First-principles data

hydroxylated w-ZnO(0001) with a bridging OH coverage of 5.6 nm⁻², Cl atom (in Cl2Ga; bonded to Ga) of the adsorbed product of the step O-H* + GaCl3 → O-GaCl2* + HCl, adsorbed at a surface density of 0.92 × 10¹⁴ per cm² | r2SCAN on r2SCAN+rVV10 geometries (remark: the slab has an unscreened polarization field; the product may have lower forms) | ground-state partial charge on Cl from Bader analysis: -0.62 e | Bader charge of Cl with the core hole (hole charge included): 0.11 e | Bader electron gain ΔN of the adsorbate in response to core ionization (overestimates the transferred charge): 0.26
H3PO4 attack on a MoO2(OH)-OMoO2OH cluster representing MoO3 with Mo–O bond rupture in aqueous medium, 1 further explicit water, etchant at 1 mol/L, an alternative to the lowest path found, a path on which the metal first binds the new group | LC-ωPBE-D3(BJ)/SMD//B3LYP-D4 (remark: this method missed its lab check; the metal has fewer neighbors than in many solids, so may react far more easily than its film; the metal may hold too few waters; ωB97M-V's barriers on metals are below measured ones; forms with a further bridge, which can be much lower, were left out) | Gibbs energy of activation at 25 °C taken as the largest increase from the reactants or any preceding minimum: 43.2 kJ/mol
amorphous In-Ga-Zn oxide (In:Ga:Zn = 1:4:1), Zn atom (bonded to 5 O; 3.83 Å from the defect) at interstitial H (charge -1; as H on metal; nearest metals Ga at 1.6 Å, Zn at 1.8 Å, Ga at 2.8 Å, Ga at 2.9 Å and In at 3.1 Å) | r²SCAN (remark: such values missed their lab check; a learned potential made the glass; usually not the lowest form at this charge; includes a lasting rearrangement of the glass) | ⁶⁷Zn quadrupole coupling C_Q (eQV_zz/h): 18.7 MHz | asymmetry parameter of the nuclear quadrupole interaction: 0.11
restructured bare β-Si3N4(0001) after 2 N → 3 O substitution at 1.3 nm⁻², 1.50 nm² surface cell | RPBE//r2SCAN+rVV10 (remark: a rebuilt layer, which a real surface needn't reach) | shift of the vacuum level from the unmodified surface, relative to the potential deep in the slab: 0.25 eV